LAK on r²SCAN geometries run on amorphous InGaZnO₄ generated with a cooling rate of 3 K/ps, O atom (bonded to 1 In, 1 Ga and 2 Zn; 3.48 Å from the defect) at interstitial H (charge -1; as a hydroxyl; nearest metals Zn at 2.3 Å, Zn at 2.5 Å, In at 2.6 Å, In at 2.6 Å and Ga at 3.0 Å) (remark: such values missed their lab check; a learned potential made the glass; it may ionize in a larger cell; metals trap two of the electrons, and in HSE06 such forms are almost never as stable as charge +1) finished: ¹⁷O quadrupole coupling constant (C_Q) = -3.98 MHz